DFT results

Zr₈Sc, (101̄0)-oriented film, about 7 Å thick ({11-20} on the underlying hexagonal axes), with Ta for the outermost Zr; DFT-HSE06; density of states within about 0.2 eV of the Fermi level: 1.376 states/eV per atom
monoclinic Zr₃HfS₆ (C2/m, #12), C replacing S (site 2 of 2), 1 in 18; AM05 (remark: doubtful: it includes the strain energy of another functional's geometry); substitution energy: 3.0 eV
Zr3AlN (Cmcm), Pb substituting for Zr (14-fold site), 8.33% Pb; SG4; density of states within about 0.4 eV of the Fermi level: 0.567 states/eV per atom
BaVNiP2 (I-4m2); MACE-MPA-0 (machine-learned potential); shear modulus (Hill average): 42.54 GPa; Young's modulus (Hill average): 107.5 GPa; elastic constant C11: 134.9 GPa; elastic constant C12: 40.09 GPa; elastic constant C13: 55.64 GPa; elastic constant C33: 111.3 GPa